Computed values

r2SCAN+U gives FeRh2O4 (iron rhodium oxide) (space group I4_1/amd) a largest local moment of 3.33 μ_B, a saturation magnetisation μ_0M_s of 0.00 T and a FM stabilisation energy against the most favourable competing order of -7 meV per magnetic atom.